1. 2D heterostructure ZrS₂/MoₓW₁₋ₓSe₂ (x = 0.25): r²SCAN+rVV10 with HSE06 band edges (remark: this method failed a lab check: barrier for holes) valence band discontinuity ΔE_v (positive if higher in Mo₀.₂₅W₀.₇₅Se₂) 1.58 eV
2. 2D heterostructure BiOBr/ZrSe₂: r²SCAN+rVV10 with HSE06 band edges (remark: this method failed a lab check: barrier for holes) valence band discontinuity ΔE_v (positive if higher in ZrSe₂) 1.92 eV
3. 2D heterostructure MoₓW₁₋ₓSe₂ (x = 0.5)/MoTe₂: r²SCAN+rVV10 with HSE06 band edges (remark: this method failed a lab check: barrier for holes) valence band discontinuity ΔE_v (positive if higher in MoTe₂) 0.331 eV
4. 2D heterostructure WSe₂/WSeS: r²SCAN+rVV10 with HSE06 band edges (remark: this method failed a lab check: barrier for holes) valence band discontinuity ΔE_v (positive if higher in WSeS) -0.644 eV
5. 2D heterostructure MoSe₂/MoSSe: r²SCAN+rVV10 with HSE06 band edges (remark: this method failed a lab check: barrier for holes) valence band discontinuity ΔE_v (positive if higher in MoSSe) 0.0324 eV
6. 2D heterostructure CaI₂/HfS₂: r²SCAN+rVV10 with HSE06 band edges (remark: this method failed a lab check: barrier for holes) valence band discontinuity ΔE_v (positive if higher in HfS₂) 0.185 eV
7. 2D heterostructure GaS/GeSe: r²SCAN+rVV10 with HSE06 band edges (remark: this method failed a lab check: barrier for holes) valence band discontinuity ΔE_v (positive if higher in GeSe) 1.82 eV
8. WTe2 on MoSTe: r²SCAN+rVV10 with HSE06 band edges (remark: this method failed a lab check: barrier for holes) valence band discontinuity ΔE_v (positive if higher in MoSTe) -0.0462 eV